{"formula": "hydroxylated monoclinic HfO2(-111), with 2.3 terminal OH, 2.3 bridging OH and 2.3 H2O per nm²", "case": "Al atom (in C4H10AlO; bonded to O and C, and to 2 O of the surface) of the adsorbed product of the step O-H* + AlMe2(OiPr) → O-AlMe(OiPr)* + CH4, coverage 0.76 per nm²", "xc": "r2SCAN+rVV10", "remark": "the product may have lower forms", "bond length Al-O [Å]": 1.80, "bond length Al-C [Å]": 1.96, "shortest bond length Al-O (to the surface) [Å]": 1.79, "longest bond length Al-O (to the surface) [Å]": 1.82, "height above the adsorbate-free surface's top heavy atom [Å]": 0.7}
{"formula": "cubic Sc₂O₃", "case": "O vacancy adjacent to an Al-for-Sc substitution, C1-symmetric defect with net charge +1", "xc": "HSE06 at r2SCAN's lattice", "bond length Al-O (the shortest at the defect) [Å]": 1.838}